Crystal & Symmetry & System & Theory & Remark & Result \\
\hline
m-ZrO$_{2}$ (100) slab in vacuum (P21/c, 12 cation layers) & - & no adsorbates & r2SCAN+rVV10 & not checked against measurements & diagonal component of the surface stress tensor along the 5.23 Å cell edge (tension positive) 0.66 N/m; surface stress f$_{⊥}$ (perpendicular to the 5.23 Å cell edge, positive for tension) -0.63 N/m; absolute shear surface stress along the 5.23 Å lattice vector 0.00 N/m \\
gaseous Ta(NEt2)3⁺ & - & doublet, cation of: tris(diethylamido)tantalum & ωB97X-D3(BJ) & - & Hirshfeld charge of the tantalum atom 0.66 e; Hirshfeld charge on each diethylamido ligand 0.11 e; spin population (Hirshfeld) of the tantalum atom 0.96; Hirshfeld spin population on each diethylamido ligand 0.01 \\
oxygen vacancy with incorporated chlorine near the interface between amorphous Al$_{2}$O$_{3}$ and the amorphous InGa$_{3}$Zn$_{2}$O$_{8}$ beneath it & - & distance from interface 1 into the amorphous InGa$_{3}$Zn$_{2}$O$_{8}$: 0.3 Å & r2SCAN meta-GGA & one site in one model; includes a wider rearrangement of the stack; a lower structure may be missing; not checked against measurements & ΔE of the passivation reaction with Cl$_{2}$ molecules as reference, E$_{F}$ = midgap of a-InGa$_{3}$Zn$_{2}$O$_{8}$ (ΔE < 0 exothermic) -0.85 eV; DFT reaction energy of HCl passivation with 1/2 H$_{2}$ by-product, E$_{F}$ at mid-gap in amorphous InGa$_{3}$Zn$_{2}$O$_{8}$ (negative values exothermic) 0.11 eV \\
α-quartz SiO2 & P3221 & interstitial C, in its lowest form at each charge & HSE06 hybrid DFT & not checked against measurements & lowest principal value of the force dipole tensor at defect charge q = 0 (positive when it dilates the crystal) 0.7 eV; second-largest principal component of the elastic dipole tensor for charge state 0 (positive if the defect expands the lattice) 3.9 eV; maximum eigenvalue of the elastic dipole tensor P$_{ij}$ for q = 0 (positive = expansive) 7.1 eV \\
exchange reaction Al(CH$_{3}$)$_{2}$Cl(g) + AlH$_{3}$(g) → AlH(CH$_{3}$)$_{2}$(g) + AlH$_{2}$Cl(g) & - & - & PBE0-D3(BJ)//ωB97X-D3(BJ) & not checked against measurements & H(products) − H(reactants) at 298 K 9.5 kJ mol⁻¹ \\
reaction NiO(EtCp)* → Ni(EtCp)* + O* on Ni(111) & - & - & optB88-vdW//rev-vdW-DF2 & the same calculation in rev-vdW-DF2 missed its lab check & reaction barrier measured from the adsorbed reactant 0.17 eV \\
an O vacancy with added N near the interface of amorphous Al2O3 on amorphous In3GaZn2O8 & - & 2.6 Å into the amorphous In3GaZn2O8 from interface 1 & HSE06 hybrid DFT & one site in one model; includes a wider rearrangement of the stack; this method missed its lab check & +3/+2 trap level above the valence band edge of amorphous In$_{3}$GaZn$_{2}$O$_{8}$ 1.23 eV \\
a free-standing (101) film of 2 cation layers cut from rutile (P42/mnm) GeO2 & - & bare & r2SCAN+rVV10 & not checked against measurements; the film left that phase as it relaxed, and what it became depends on the search & avg. bond length (cation layer no. 1 from the surface, top/bottom avg.) 1.751 Å \\
V_O near the a-HfO$_{2}$/a-InGaZn$_{4}$O$_{7}$ interface & - & distance from interface 1 into the amorphous InGaZn$_{4}$O$_{7}$: 2.7 Å & r2SCAN meta-GGA & one site in one model; a metastable level in HSE06; the glass itself may hold the carrier; the same calculation in HSE06 missed its lab check & +1/0 trap level above the valence band edge of amorphous InGaZn$_{4}$O$_{7}$ 1.27 eV \\
BH(ads) on Rh(211) & - & periodic surface cell of 1.07 square nanometres & rev-vdW-DF2 & - & surface work function at 0.9 adsorbates/nm² 5.21 eV; mean Bader partial charge summed over each adsorbate, at 0.9 adsorbates per square nanometer 0.15 e; surface work function at 3.7 adsorbates/nm² 5.31 eV; mean Bader partial charge summed over each adsorbate, at 3.7 adsorbates per square nanometer 0.12 e; surface work function at 5.6 adsorbates/nm² 5.38 eV; mean Bader partial charge summed over each adsorbate, at 5.6 adsorbates per square nanometer 0.12 e \\
substitutional Cl at the O site in a-InGaZnO with In:Ga:Zn = 1:3:6 & - & - & r2SCAN meta-GGA & a learned potential made the glass; not checked against measurements; some of its traps are shallow in r2SCAN, and may ionise in a larger cell & standard deviation over sites of the Fermi level at which charge states +1 and -1 have equal formation energy 0.41 eV \\
H-saturated Si(100)-(2×1) dimer surface, one H per dimer atom & - & reaction Si-H* + Hf(NEt2)4 → Si-Hf(NEt2)3* + HNEt2 (ligand exchange on a hydrogen-ended surface), 1.18 nm² simulation cell & r2SCAN+rVV10 & not checked against measurements; a lower path may exist & overall energy barrier including desorption (largest rise from any state to a later one) 0.75 eV \\